GaN (gallium nitride) (No. 186), P_N at a c-type screw threading dislocation, pure screw, b = [0001] along its own line, minimum-energy core found, single defect in a cell 10.4 Å long along the line | r²SCAN (remark: not checked against measurements) | charge transition level ε(+2/+1) at the dislocation core, relative to the bulk VBM 1.19 eV | charge transition level ε(+1/0) at the dislocation core, relative to the bulk VBM 1.27 eV
reaction MoOCl4(g) + 4/3 (CH3)2NNH2(g) → Mo(s) + 4/3 CH3NCH2(g) + 2/3 N2(g) + 1/2 O2(g) + 4 HCl(g) | rev-vdW-DF2 (remark: this method missed its lab check, putting depositions too far uphill) | ΔE_rxn (electronic) 3.96 eV | free energy change of the reaction at 200 °C, 1 bar of each gas 0.57 eV | free energy change of the reaction at 300 °C, 1 bar of each gas -0.02 eV | free energy change of the reaction at 400 °C, 1 bar of each gas -0.62 eV
corundum-type gallium oxide, tungsten interstitial (W_i) | DD-RSH-CAM (remark: a lower state may be missing; spin-orbit coupling matters here, and is left out; less sure for a partly filled d or f shell; an unsure finite-size correction; the host's gap may be too wide; this method missed its lab check) | ε(+6/+5) − E_v 2.78 eV | E_c − ε(+6/+5) 3.12 eV
heterostructure with two bcc W(110) leads separated by an hcp Ti(0001) spacer 4 atomic layers thick, stack given from the bottom up, 15/14/15 in-plane cell matching, maximum strain 1.3%, parallel close-packed rows | r2SCAN + Landauer transport (remark: this method missed its lab check on sharp joins of pure metals; an idealized interface) | RA 3.50 fΩ m² | mean electron reflection probability 73.9 % | areal Landauer conductance 0.2110 ×10¹⁵ S/m²
a Ge dangling bond (backed by two Si and one Ge) near the interface of SiO2 on relaxed Si0.25Ge0.75(001), 1.4 Å into the Si0.25Ge0.75 from interface 1, total charge 0, reaction: Ge• + HF → Ge-F + H | HSE06 (remark: one path at one site in one model; the released atom ends up bonded, not free; not checked against measurements) | initial-state energy relative to the isolated neutral dangling bond and gas-phase HF -0.11 eV | apparent reaction barrier measured from the isolated neutral dangling bond and gaseous HF 1.61 eV | final-state energy, E_FS, with the bare neutral dangling bond and HF in the gas phase as the energy zero 0.33 eV | reaction energy from isolated reactants to isolated products 1.39 eV
gas-phase dissociative ionization e⁻ + AlH2(NHtBu) → AlH(NHtBu)⁺ + H + 2 e⁻ | r2SCAN-D4//ωB97X-D3(BJ) (remark: not checked against measurements) | 0 K thermochemical threshold energy 9.73 eV
gas-phase dissociation Si(CH2Ph)F3⁺ → Si(CH2Ph)F2⁺ (rearranged) + F | ωB97M-V//ωB97X-D3(BJ) (remark: not checked against measurements) | dissociation energy at 0 K 4.93 eV
CuAl2 (copper dialuminide) (No. 140), oxygen interstitial (O_i), modelled in a 96-site supercell of the θ phase | r²SCAN | largest principal component of the elastic dipole tensor P 5.5 eV
SrCd2Ge2 (No. 139), r2SCAN-relaxed structure | LAK | ρλ along the a axis at constant λ 27.2 ×10⁻¹⁶ Ω m² | ρ₀λ product along c (constant mean free path approximation) 16.3 ×10⁻¹⁶ Ω m² | product of bulk resistivity and electron mean free path ρ_0λ (constant λ, conductivity averaged over directions) 22.3 ×10⁻¹⁶ Ω m²
HfI4 adsorbed on Ru(0001), with a quarter layer of O in hcp hollows (2×2), coverage 0.99 per nm², intact | vdW-DF2 (remark: partly dissociated, with a bond stretched by over 18%; a bond of the surface opens) | shortest Hf_ads–O_surf bond distance 1.93 Å
an isolated pair of neutral Kr and Bi atoms, lowest electronic state found, relative to the separate atoms | scalar-relativistic Hartree-Fock (remark: not checked against measurements) | potential energy of interaction with the atoms 0.8 Å apart 708.2 eV | potential energy of interaction with the atoms 0.9 Å apart 443.0 eV | potential energy of interaction with the atoms 1 Å apart 285.1 eV
Cl_S in free-standing monolayer 2H-MoS2 under 2% biaxial tensile strain | rev-vdW-DF2 (remark: a carrier spreads over the cell; not checked against measurements) | zero-charge formation energy from gaseous Cl2 and α-S 1.00 eV
two-atom system of uncharged Ge and Lu in free space, lowest electronic state found, relative to the separated-atom limit | scalar-relativistic Hartree-Fock (remark: not checked against measurements) | potential energy of interaction with the atoms 1.4 Å apart 31.96 eV | potential energy of interaction with the atoms 1.5 Å apart 21.35 eV | potential energy of interaction with the atoms 1.6 Å apart 14.35 eV | potential energy of interaction with the atoms 1.8 Å apart 6.452 eV | potential energy of interaction with the atoms 2 Å apart 2.735 eV | potential energy of interaction with the atoms 2.2 Å apart 0.138 eV
wurtzite AlN with 8.33% In on the cation sublattice, (0001) film, -1% epitaxial strain, one Al44In4N48 SQS supercell | r²SCAN (remark: not checked against measurements) | unit-cell dimension a 3.111 Å | lattice parameter c 5.072 Å
the gas-phase dissociation Ta(O)Me → TaO + CH3 | ωB97M-V//ωB97X-D3(BJ) (remark: not checked against measurements; spin-contaminated) | dissociation energy at 0 K 2.60 eV
clean Si0.25Ge0.75(001)-2×1, band of the symmetric Si-H stretch of SiH3 bonded to Si (one mode per cell) at the reacting site after the step SiH4(g) → SiH3* + H* (at the two atoms of one dimer (bare Si and bare Si)), 2.5 nm² per periodic cell | GGA-PBEsol (remark: the product may have lower forms) | ⟨d⟩ of the stretching bonds 1.501 Å